Calculated properties

## (010)-oriented monoclinic HfO2 between two (001)-oriented TiN electrodes with O added at an areal density of 3.7 nm⁻², mean line of the regular O atoms 3 to 5.5 Å from the metal in the monoclinic HfO2(010) in a stack
r2SCAN ΔSCF results
remark: one small model of the interface; the oxide's binding energies are probably too high
EB(O 1s) relative to EF, calibrated to one measured peak: 530.87 eV

## AlN (aluminum nitride), P_Al center, charge 0, atom: P with 3 N at 1.78 Å, part of the defect
r²SCAN results
P Bader charge q (ground state): 1.87 e

## electron-attachment-induced ligand dissociation of gaseous HfF4(thf) into HfF4⁻ and THF, thf: tetrahydrofuran
PBE0-D3(BJ)//ωB97X-D3(BJ) results
remark: not checked against measurements
thermochemical reaction threshold ΔE(0 K): 0.55 eV

## WC (tungsten carbide) [P-6m2], silicon hopping between interstitial positions
r²SCAN results
Q_Bader(Si), lowest-energy state: 1.76 e
Si magnetic moment in the lowest-energy configuration: 0.0 μB
ΔV_rel (ground state): 12.9 Å^3
closest Si-C contact in the lowest-energy structure: 1.80 Å
closest Si-W contact in the lowest-energy structure: 2.33 Å

## the intermediate in the aqueous oxidation of the Si-Si bond of Si(OH)3-SiH3 (a cluster model of silicon) by HO2⁻, 4 further explicit waters, etchant at 1 mol/L, multistep oxidation; at this point: adduct
ωB97M-V/SMD//B3LYP-D4 results
Wiberg bond index (WBI) for the Si-Si bond to the departing group: 0.82
IAO partial charge of the central Si: 1.53 e
intrinsic atomic orbital (IAO) charge of the departing silicon: 0.25 e

## bare Ru(0001) slab, C atom (bonded to 2 H and 2 C; one of 2 alike) of intact adsorbed Ru(EtCp)2, θ = 0.99 nm⁻²
r2SCAN on r2SCAN+rVV10 geometries results
remark: at best metastable, as a reacted form is lower
ground-state q_Bader(C): 0.10 e
final-state partial charge on C from Bader analysis, including the charge of the core hole: -1.08 e
Bader electrons gained by the adsorbate upon core-hole creation (overestimates the charge transfer): 0.51
range of initial-state C 1s core-level shifts among like atoms (max − min): 0.10 eV

## added Co atom in a-SiO2, EF = E_CBM − Eg/2
r2SCAN+rVV10 on r2SCAN geometries results
remark: not checked against measurements; a learned potential made the glass
charge state with the lowest formation energy: 1 e

## P42/nmc-phase HfO2 with 6.25% La and 6.25% Sc cation substitution, compensated by vacancies on 3.12% of the O sites, cell and ions relaxed to zero stress, single Hf28La2Sc2O62 SQS cell
r2SCAN+rVV10 results
remark: not checked against measurements; the tetragonal cell is distorted, and is tetragonal only on average
K_VRH: 215 GPa
VRH shear modulus: 75 GPa

## Pt2Si (diplatinum silicide) [I4/mmm], randomly distributed Pt vacancies, 6.1 defects per 100 lattice sites, i.e. 9% of the Pt sublattice, static lattice, directionally averaged
PBEsol + Kubo-Greenwood results
remark: not checked against measurements; spin-orbit coupling, which is left out, would probably raise it; even the perfect host changes shape in PBEsol, so it may not keep this structure
residual resistivity ρ0: 47.7 μΩ·cm
ratio of residual resistivity ρ0 to defect content: 7.9 μΩ cm per % of sites

## unsupported 6-cation-layer Hf0.5Zr0.5O2 (010) slab cleaved from the antipolar Pbca phase, Miller indices referred to a 10.0 × 5.2 × 5.1 Å cell, alternating Hf and Zr planes, under -1.5% biaxial strain, clean surfaces
one-shot HSE06 on r2SCAN+rVV10 orbitals and geometries results
remark: this method missed its lab check; the k-mesh can miss a band edge
bulk-based ionization potential (IP) of the surface with higher E_vac: 9.22 eV
bulk-referenced ionization potential on the side with the lower vacuum level: 9.02 eV

## Pd3Ga7 [Im-3m], r2SCAN structure
r2SCAN + spin-orbit coupling results
average carrier speed at the Fermi level: 9.64 ×10⁵ m/s

## AB-type thermal ALD of Rh on Rh(111) (A = Rh(CO)2(EtCp), B = O2), doses: 10 Pa for 2 s then 100 Pa for 10 s, with 5 s purges
a mean-field microkinetic model on rev-vdW-DF2 (worse than guessing on published processes) results
remark: this model missed its lab check; the model has no sink for the precursor's carbon, so any that stays limits growth; by-products leave only because the model's crowding weakens their binding; self-limited growth
net growth per cycle (GPC) of Rh at 200 °C: 3.2 atoms/nm²
net growth per cycle (GPC) of Rh at 300 °C: 4.5 atoms/nm²
net growth per cycle (GPC) of Rh at 400 °C: 8.9 atoms/nm²